Calculated properties

lithium aluminum selenide (LiAlSe2) in I-42d / LDA / directionally averaged hole effective mass (harmonic mean): 0.518 m_0
PbCdSe2 in I-42d / PBEsol / directionally averaged hole effective mass (harmonic mean): 0.813 m_0